DFT results

transition-state theory with Eckart tunneling on ωB97M-V//ωB97X-D3(BJ) gives the gas-phase addition of H₂S to MoO₂Br₂ to form MoO(OH)(SH)Br₂ (remark: not checked against measurements; may be far slower at low pressure) a log10 of the reaction probability per collision (100 °C, high-pressure limit) of -17.2, a log10 of the reaction probability per collision (200 °C, high-pressure limit) of -14.7, a log10 of the reaction probability per collision (300 °C, high-pressure limit) of -12.9 and a log10 of the reaction probability per collision (400 °C, high-pressure limit) of -11.7.
transition-state theory with Eckart tunneling on ωB97M-V//ωB97X-D3(BJ) gives the gas-phase ligand exchange SiH2Br2 + SiH4 → SiH3Br + SiH3Br (remark: not checked against measurements) a log10 of the reaction probability per collision (100 °C, high-pressure limit) of -27.7, a log10 of the reaction probability per collision (200 °C, high-pressure limit) of -22.6, a log10 of the reaction probability per collision (300 °C, high-pressure limit) of -19.2 and a log10 of the reaction probability per collision (400 °C, high-pressure limit) of -16.8.
transition-state theory with Eckart tunneling on ωB97M-V//ωB97X-D3(BJ) predicts that the protolytic elimination of HF from RuOF₄ + HI to form RuOF₃I in the gas phase (remark: this method missed its lab check on rates; part of the path wasn't followed, so the barrier may be higher) has a log10 of the reaction probability per collision (100 °C, high-pressure limit) of -10.7, a log10 of the reaction probability per collision (200 °C, high-pressure limit) of -9.2, a log10 of the reaction probability per collision (300 °C, high-pressure limit) of -8.1 and a log10 of the reaction probability per collision (400 °C, high-pressure limit) of -7.4.
transition-state theory with Eckart tunneling on ωB97M-V//ωB97X-D3(BJ) gives the protolytic elimination of CH₄ from Ta(CH₃)₂Cl₂I + HI to form Ta(CH₃)Cl₂I₂ in the gas phase (remark: this method missed its lab check on rates) a log10 of the reaction probability per collision (100 °C, high-pressure limit) of -11.1, a log10 of the reaction probability per collision (200 °C, high-pressure limit) of -9.8, a log10 of the reaction probability per collision (300 °C, high-pressure limit) of -8.9 and a log10 of the reaction probability per collision (400 °C, high-pressure limit) of -8.2.
transition-state theory with Eckart tunneling on ωB97M-V//ωB97X-D3(BJ) predicts that the gas-phase oxidative addition Rh(MeCp) + CH4 → RhH(MeCp)(CH3) (remark: this method missed its lab check on rates; needs a change of spin, so may be far slower; may be far slower at low pressure) has a log10 of the reaction probability per collision (100 °C, singlet path, high-pressure limit) of -5.9, a log10 of the reaction probability per collision (200 °C, singlet path, high-pressure limit) of -5.6, a log10 of the reaction probability per collision (300 °C, singlet path, high-pressure limit) of -5.3 and a log10 of the reaction probability per collision (400 °C, singlet path, high-pressure limit) of -5.1.
transition-state theory with Eckart tunneling on ωB97M-V//ωB97X-D3(BJ) gives the gas-phase abstraction Rh(MeCp)(chd) + O → Rh(cyclo[CH2CHCHCHCHCH])(MeCp) + OH (chd: 1,3-cyclohexadiene) (remark: not checked against measurements; in ωB97M-V at 300 °C it's limited by collisions, so only an upper bound; overstated, as the saddle lies below the reactants; the pair may be trapped as a complex) a log10 of the reaction probability per collision (100 °C, high-pressure limit) of 0.0, a log10 of the reaction probability per collision (200 °C, high-pressure limit) of 0.0, a log10 of the reaction probability per collision (300 °C, high-pressure limit) of 0.0 and a log10 of the reaction probability per collision (400 °C, high-pressure limit) of 0.0.
transition-state theory with Eckart tunneling on ωB97M-V//ωB97X-D3(BJ) gives the protolytic elimination of HCl from WO₂Cl₂ + H₂O₂ to form WO₂(OOH)Cl in the gas phase (remark: this method missed its lab check on rates) a log10 of the reaction probability per collision (100 °C, high-pressure limit) of -10.9, a log10 of the reaction probability per collision (200 °C, high-pressure limit) of -9.8, a log10 of the reaction probability per collision (300 °C, high-pressure limit) of -9.0 and a log10 of the reaction probability per collision (400 °C, high-pressure limit) of -8.4.
transition-state theory with Eckart tunneling on ωB97M-V//ωB97X-D3(BJ) predicts that the gas-phase abstraction CoH(PF3)4 + H → Co(PF3)4 + H2 (remark: not checked against measurements; in ωB97M-V at 300 °C it's limited by collisions, so only an upper bound; part of the path wasn't followed, so the barrier may be higher; overstated, as the saddle lies below the reactants) has a log10 of the reaction probability per collision (100 °C, high-pressure limit) of 0.0, a log10 of the reaction probability per collision (200 °C, high-pressure limit) of 0.0, a log10 of the reaction probability per collision (300 °C, high-pressure limit) of 0.0 and a log10 of the reaction probability per collision (400 °C, high-pressure limit) of 0.0.
transition-state theory with Eckart tunneling on ωB97M-V//ωB97X-D3(BJ) (ωB97X-V for some structures) predicts that the gas-phase addition of Si₂H₆ to MoOCl₃ to form Mo(SiH₃O)(SiH₃)Cl₃ (remark: not checked against measurements; may be far slower at low pressure) has a log10 of the reaction probability per collision (100 °C, high-pressure limit) of -16.3, a log10 of the reaction probability per collision (200 °C, high-pressure limit) of -14.2, a log10 of the reaction probability per collision (300 °C, high-pressure limit) of -12.8 and a log10 of the reaction probability per collision (400 °C, high-pressure limit) of -11.7.
transition-state theory with Eckart tunneling on ωB97M-V//ωB97X-D3(BJ) gives the gas-phase ligand exchange Ru(EtCp)(dmpd) + AlCl3 → Ru(EtCp)Cl + Al(dmpd)Cl2 (dmpd: 2,4-dimethylpentadienyl) (remark: not checked against measurements; in ωB97M-V at 300 °C it's limited by the products' separation, so only an upper bound; overstated, as the saddle lies below the reactants; the pair may be trapped as a complex) a log10 of the reaction probability per collision (100 °C, high-pressure limit) of -21.2, a log10 of the reaction probability per collision (200 °C, high-pressure limit) of -16.3, a log10 of the reaction probability per collision (300 °C, high-pressure limit) of -13.1 and a log10 of the reaction probability per collision (400 °C, high-pressure limit) of -10.9.
transition-state theory with Eckart tunneling on ωB97M-V//ωB97X-D3(BJ) gives the homogeneous gas reaction in which IrCl(CO)₃ oxidatively adds CH₄ to afford IrH(CH₃)Cl(CO)₃ (remark: this method missed its lab check on rates; may be far slower at low pressure) a log10 of the reaction probability per collision (100 °C, high-pressure limit) of -23.1, a log10 of the reaction probability per collision (200 °C, high-pressure limit) of -19.0, a log10 of the reaction probability per collision (300 °C, high-pressure limit) of -16.3 and a log10 of the reaction probability per collision (400 °C, high-pressure limit) of -14.3.
transition-state theory with Eckart tunneling on ωB97M-V//ωB97X-D3(BJ) gives the gas-phase ligand-exchange reaction WO₂Cl₂ + SiH₂Cl₂ → WH(O)₂Cl + SiHCl₃ (remark: not checked against measurements) a log10 of the reaction probability per collision (100 °C, high-pressure limit) of -20.5, a log10 of the reaction probability per collision (200 °C, high-pressure limit) of -17.4, a log10 of the reaction probability per collision (300 °C, high-pressure limit) of -15.4 and a log10 of the reaction probability per collision (400 °C, high-pressure limit) of -13.9.